Calculated properties

crystal	system	functional	remark	result
gas-phase reaction GeMe2(NH2)2 → GeMe2(NH2) + NH2	-	a collision-limit estimate on PBE0-D3(BJ)	not checked against measurements	log10 of an upper bound on the high-pressure rate constant in s⁻¹ (200 °C) -20.1; log10 of an upper bound on the high-pressure rate constant in s⁻¹ (300 °C) -13.3; log10 of an upper bound on the high-pressure rate constant in s⁻¹ (400 °C) -8.6
gas-phase reaction TiCl3(dmae) → TiCl3 + dmae	dmae: 2-dimethylaminoethoxo	a collision-limit estimate on ωB97M-V//PBE0-D3(BJ)	not checked against measurements; unsure, as CCSD(T) disagrees	log10 of an upper bound on the high-pressure rate constant in s⁻¹ (200 °C) -24.3; log10 of an upper bound on the high-pressure rate constant in s⁻¹ (300 °C) -16.5; log10 of an upper bound on the high-pressure rate constant in s⁻¹ (400 °C) -11.0
gas-phase reaction Sr(EtCp)2 → Sr(EtCp) + EtCp	-	a collision-limit estimate on PBE0-D3(BJ)	not checked against measurements	log10 of an upper bound on the high-pressure rate constant in s⁻¹ (200 °C) -19.4; log10 of an upper bound on the high-pressure rate constant in s⁻¹ (300 °C) -12.5; log10 of an upper bound on the high-pressure rate constant in s⁻¹ (400 °C) -7.6
gas-phase reaction Se(vinyl)Cl → SeCl + vinyl	-	a collision-limit estimate on r²SCAN-D4//PBE0-D3(BJ)	not checked against measurements	log10 of an upper bound on the high-pressure rate constant in s⁻¹ (200 °C) -13.1; log10 of an upper bound on the high-pressure rate constant in s⁻¹ (300 °C) -7.6; log10 of an upper bound on the high-pressure rate constant in s⁻¹ (400 °C) -3.8
gas-phase reaction SnCl2(C2H4) → SnCl2 + C2H4	-	a collision-limit estimate on CCSD(T)//PBE0-D3(BJ)	not checked against measurements; a ligand is only loosely held; at the collision or kT/h limit	log10 of an upper bound on the high-pressure rate constant in s⁻¹ (200 °C) 13.0
the gas-phase reaction WCl5(SMe) → WCl5 + SMe	-	a collision-limit estimate on ωB97M(2)//PBE0-D3(BJ)	not checked against measurements; spin-orbit coupling is treated only roughly	log10 of an upper bound on the high-pressure rate constant in s⁻¹ (200 °C) 2.2; log10 of an upper bound on the high-pressure rate constant in s⁻¹ (300 °C) 5.0; log10 of an upper bound on the high-pressure rate constant in s⁻¹ (400 °C) 6.9
gas-phase reaction ZnMe(OSiH3) → ZnMe + OSiH3	-	a collision-limit estimate on ωB97M(2)//PBE0-D3(BJ)	not checked against measurements	log10 of an upper bound on the high-pressure rate constant in s⁻¹ (200 °C) -33.8; log10 of an upper bound on the high-pressure rate constant in s⁻¹ (300 °C) -24.8; log10 of an upper bound on the high-pressure rate constant in s⁻¹ (400 °C) -18.5
the gas-phase reaction Fe(chd)(CO)3 → Fe(chd)(CO)2 + CO	chd: 1,3-cyclohexadiene	a collision-limit estimate on ωB97M(2)//PBE0-D3(BJ)	not checked against measurements; a ground state's spin is unsure	log10 of an upper bound on the high-pressure rate constant in s⁻¹ (200 °C) -7.3; log10 of an upper bound on the high-pressure rate constant in s⁻¹ (300 °C) -2.8; log10 of an upper bound on the high-pressure rate constant in s⁻¹ (400 °C) 0.4
gas-phase reaction SiMe2 → SiMe + Me	-	a collision-limit estimate on ωB97M-V//PBE0-D3(BJ)	not checked against measurements	log10 of an upper bound on the high-pressure rate constant in s⁻¹ (200 °C) -17.5; log10 of an upper bound on the high-pressure rate constant in s⁻¹ (300 °C) -11.4; log10 of an upper bound on the high-pressure rate constant in s⁻¹ (400 °C) -7.1
gas-phase reaction Ni(Me-amd)2 → Ni(Me-amd) + Me-amd	Me-amd: N,N'-dimethylacetamidinato	a collision-limit estimate on r²SCAN-D4//PBE0-D3(BJ)	not checked against measurements	log10 of an upper bound on the high-pressure rate constant in s⁻¹ (200 °C) -19.8; log10 of an upper bound on the high-pressure rate constant in s⁻¹ (300 °C) -12.6; log10 of an upper bound on the high-pressure rate constant in s⁻¹ (400 °C) -7.5
gas-phase reaction AlCl(NMe2)2 → AlCl(NMe2) + NMe2	-	a collision-limit estimate on PBE0-D3(BJ)	not checked against measurements	log10 of an upper bound on the high-pressure rate constant in s⁻¹ (200 °C) -19.5; log10 of an upper bound on the high-pressure rate constant in s⁻¹ (300 °C) -12.7; log10 of an upper bound on the high-pressure rate constant in s⁻¹ (400 °C) -7.9
gas-phase reaction Si(SiH3)(OMe)3 → Si(OMe)3 + SiH3	-	a collision-limit estimate on ωB97M-V//PBE0-D3(BJ)	not checked against measurements	log10 of an upper bound on the high-pressure rate constant in s⁻¹ (200 °C) -19.4; log10 of an upper bound on the high-pressure rate constant in s⁻¹ (300 °C) -12.9; log10 of an upper bound on the high-pressure rate constant in s⁻¹ (400 °C) -8.3